Simulation summary

| crystal | space group | system | functional | remark | surface energy [J/m2] |
|---|---|---|---|---|---|
| (110)-oriented inverse perovskite Yb₃PbO surface | - | - | r²SCAN | - | 1.15 |
| InVO2 | C2/m | (001) surface | r²SCAN | - | 0.48 |
| PbNi2V2O8 | I41cd | (112) surface | r2SCAN+U | - | 0.87 |
| Ta-Nb compound Ta₆Nb | R3̄, rhombohedral | (325̄1) surface plane | r2SCAN+rVV10 | - | 3.06 |
| NbW₂B₄ (niobium tungsten boride) | Immm, orthorhombic | (110) surface plane | r²SCAN | - | 2.31 |
| (100)-oriented Ca2 Ge1 S4 surface | Pnma, orthorhombic | - | r²SCAN | - | 0.58 |
| Y₃ReC₃ (yttrium rhenium carbide) | Cmcm, orthorhombic | (010) surface plane | r²SCAN | - | 1.29 |
| Ca-Pd compound CaPd₅ | P6/mmm, hexagonal | (112̄1) surface plane | r²SCAN | - | 1.39 |
| Li-Al compound LiAl₅ | P6/mmm, hexagonal | (101̄0) surface plane | r2SCAN+rVV10 | perhaps lowered by a distortion | 0.78 |
| Ti-Mn-Al compound TiMn₂Al₅ | I4/mmm, tetragonal | (116) surface plane | r²SCAN | - | 1.74 |
| Fe-Co compound Fe₂Co₁₃ | C2/m, monoclinic | (310) surface plane | r²SCAN | - | 2.67 |
| La₂Ni₂O₅ (lanthanum nickel oxide) | C2/c, monoclinic | (101) surface plane | r²SCAN | - | 1.15 |
| (021)-oriented As2 K3 Te4 surface | C2/c, monoclinic | - | r²SCAN | - | 0.17 |
| Zr-V-Fe compound ZrVFe | Amm2, orthorhombic | (013) surface plane | r²SCAN | - | 2.33 |
| Zr-Ti compound ZrTi₂ | P6/mmm, hexagonal | (112̄1) surface plane | r²SCAN | - | 1.99 |
| Ta3MoCo2 | Fmm2 | (012) surface, no spin | r²SCAN | - | 3.11 |
| ZrMoAl6 | P4/mmm | (113) surface | r²SCAN | - | 1.72 |
| Ca2In | Pnma | (201) surface | r2SCAN+rVV10 | - | 0.79 |
| (010)-oriented strontium magnesium tungstate surface | P2₁/c, monoclinic | - | r²SCAN | may be polar | 2.33 |
| Zr₅Ge₄ (zirconium germanide) | P6₃/mcm, hexagonal | (112̄1) surface plane | r²SCAN | - | 1.78 |
| Y-Cu-In compound YCu₆In₆ | Immm, orthorhombic | (103) surface plane | r²SCAN | - | 1.06 |
| Ir₂Si (iridium silicide) | Pnma, orthorhombic | (012) surface plane | PBEsol | - | 2.42 |
| Ga16PN15 | Im-3m | (110) surface | r²SCAN | perhaps lowered by a distortion | 1.48 |
| V3Ga2N | P4132 | (110) surface | r²SCAN | - | 1.86 |
| KTi5Te10 | P-1 | (01-1) surface, another cut | r2SCAN+rVV10 | - | 0.18 |
| Ca-Y-Al compound CaYAl₄ | F4̄3m, cubic | (211) surface plane | r²SCAN | - | 1.15 |
| Ti2Ta2In | R-3m | (10-14) surface | r²SCAN | - | 2.02 |
| PrNi₂P₂ (praseodymium nickel phosphide) | I4/mmm, tetragonal | (001) surface plane, spin-paired calculation | r²SCAN | - | 1.29 |
| BaIn₂P₂ (barium indium phosphide) | P2₁/m, monoclinic | (102̄) surface plane | r2SCAN+rVV10 | - | 0.75 |
| Ba₈IrO₂ (barium iridium oxide) | C2/m, monoclinic | (021) surface plane | r2SCAN+rVV10 | - | 0.36 |
| La7Cu16ScO32 | C2 | (100) surface | r²SCAN | - | 1.19 |
| Cd₃ZnTe₄ (cadmium zinc telluride) | P4̄3m, cubic | (100) surface plane | r2SCAN+rVV10 | - | 0.47 |